ordered Hf0.5Ti2.5In in No. 139 by r²SCAN => occupation n_5d per Hf atom 3.2, occupied Hf 5d band center relative to the Fermi level -1.29 eV, occupation n_3d per Ti atom 2.9, occupied Ti 3d band center relative to the Fermi level -1.09 eV, occupation n_5s per In atom 1.2, occupied In 5s band center relative to the Fermi level -6.01 eV
AgBa4O12Sn3 in No. 229 by r²SCAN => occupation n_5p per Sn atom 0.9, occupied Sn 5p band center relative to the Fermi level -4.43 eV, occupation n_2p per O atom 5.2, occupied O 2p band center relative to the Fermi level -2.23 eV
Ta2Tc in No. 139 by r²SCAN => occupation n_5d per Ta atom 3.9, occupied Ta 5d band center relative to the Fermi level -2.49 eV, occupation n_4d per Tc atom 6.2, occupied Tc 4d band center relative to the Fermi level -2.67 eV
raspite-type O4PbW by r²SCAN => occupation n_2p per O atom 4.8, VBM-referenced center of mass of the occupied O 2p partial DOS -2.95 eV
LaNiRhGaP in P4/nmm by r²SCAN => occupation n_4d per Rh atom 8.3, occupied Rh 4d band center relative to the Fermi level -3.25 eV, occupation n_4s per Ga atom 1.1, occupied Ga 4s band center relative to the Fermi level -6.45 eV, occupation n_4p per Ga atom 2.3, occupied Ga 4p band center relative to the Fermi level -2.94 eV
C14H11NO3 in No. 4 by r2SCAN+rVV10 => occupation n_2p per C atom 2.8, VBM-referenced center of mass of the occupied C 2p partial DOS -4.10 eV, occupation n_1s per H atom 0.7, VBM-referenced center of mass of the occupied H 1s partial DOS -5.11 eV, occupation n_2p per O atom 4.4, VBM-referenced center of mass of the occupied O 2p partial DOS -3.87 eV
AgAs2CuSr in No. 129 by r²SCAN => occupation n_3d per Cu atom 9.8, occupied Cu 3d band center relative to the Fermi level -2.81 eV, occupation n_4d per Ag atom 9.8, occupied Ag 4d band center relative to the Fermi level -5.33 eV, occupation n_4s per As atom 1.8, occupied As 4s band center relative to the Fermi level -11.04 eV
Fe2Ni5Zr2 in No. 12 by r²SCAN => occupation n_4d per Zr atom 3.2, occupied Zr 4d band center relative to the Fermi level -2.65 eV, occupation n_3d per Fe atom 6.7, occupied Fe 3d band center relative to the Fermi level -2.98 eV, occupation n_3d per Ni atom 8.8, occupied Ni 3d band center relative to the Fermi level -2.17 eV
Al2BaSn2Sr2 in No. 71 by r²SCAN => occupation n_5p per Ba atom 6.0, occupied Ba 5p band center relative to the Fermi level -13.68 eV, occupation n_3p per Al atom 2.6, occupied Al 3p band center relative to the Fermi level -2.29 eV, occupation n_5s per Sn atom 1.5, occupied Sn 5s band center relative to the Fermi level -7.29 eV
ordered Mg0.75Cd0.25O in No. 65 by r²SCAN => occupation n_4d per Cd atom 9.9, VBM-referenced center of mass of the occupied Cd 4d partial DOS -6.64 eV, occupation n_2p per O atom 5.5, VBM-referenced center of mass of the occupied O 2p partial DOS -2.24 eV
GeZnZr in No. 62 by r²SCAN => occupation n_4d per Zr atom 3.4, occupied Zr 4d band center relative to the Fermi level -2.40 eV, occupation n_3d per Zn atom 9.9, occupied Zn 3d band center relative to the Fermi level -8.16 eV, occupation n_4s per Ge atom 1.4, occupied Ge 4s band center relative to the Fermi level -9.80 eV
B2FeSc in No. 62 by r²SCAN => occupation n_3d per Sc atom 1.9, occupied Sc 3d band center relative to the Fermi level -2.35 eV, occupation n_3d per Fe atom 6.8, occupied Fe 3d band center relative to the Fermi level -2.10 eV, occupation n_2p per B atom 2.7, occupied B 2p band center relative to the Fermi level -4.07 eV